1. the gas-phase dissociative electron attachment e⁻ + Et2S2 → CH3CH2SSCH2CH2 + H⁻, parent molecule: diethyl disulfide: ωB97M-V//ωB97X-D3(BJ) (remark: not checked against measurements) 0 K thermochemical threshold energy 3.49 eV
2. non-crystalline Al2O3 with 7.2 surface OH groups per square nanometer, reaction Hf(MeCp)2Me(OMe) → Hf(MeCp)2(OMe)* + Me* (Hf(MeCp)2Me(OMe) = methoxo(methyl)bis(methylcyclopentadienyl)hafnium), at a gas pressure of 10 Pa, in a 2.22 nm² simulation cell: transition-state theory on rev-vdW-DF2//r2SCAN+rVV10 (remark: this method missed its lab check on sticking probabilities; includes a rearrangement of the surface; one patch of a glass that a learned potential made; other bonds change too; the product can fall back, so it assumes a further step that takes 1 s; the slab has a lower form; with estimated vibrations) log10 of the net turnover frequency in s⁻¹ at 150 °C, neglecting competing reactions -13.5, log10 of the net turnover frequency in s⁻¹ at 250 °C, neglecting competing reactions -14.5, log10 of the net turnover frequency in s⁻¹ at 350 °C, neglecting competing reactions -15.2, log10 of the net turnover frequency in s⁻¹ at 450 °C, neglecting competing reactions -15.7
3. gas-phase reaction GaH2(SH) → GaH + H2S: transition-state theory on r2SCAN-D4//PBE0-D3(BJ) (remark: not checked against measurements) log10 k∞ (s⁻¹) at 200 °C -9.8, log10 k∞ (s⁻¹) at 300 °C -5.7, log10 k∞ (s⁻¹) at 400 °C -2.7
4. reaction 2 Ni(CH2CHCH2)Cp(g) + SiH4(g) → Ni2Si(s) + 2 CpH(g) + 2 CH3CHCH2(g): optB88-vdW//rev-vdW-DF2 (remark: this method missed its lab check, putting depositions too far uphill) electronic reaction energy ΔEr -3.64 eV, ΔG at 200 °C with each gas at 1 bar -4.25 eV, ΔG at 300 °C with each gas at 1 bar -4.43 eV, ΔG at 400 °C with each gas at 1 bar -4.60 eV